Calculated properties

HISS gives Zn-site W with added H close to the a-HfO$_2$/a-InGaZn$_4$O$_7$ interface (at a depth of 0.3 Å in amorphous HfO$_2$ from interface 1) (remark: one site in one model; one charge is only metastable; the passivant doesn't stay bonded at the defect; includes a wider rearrangement of the stack; the same calculation in HSE06 missed its lab check) a (+4/+3) charge transition level above the VBM of amorphous InGaZn$_4$O$_7$ of 4.56 eV.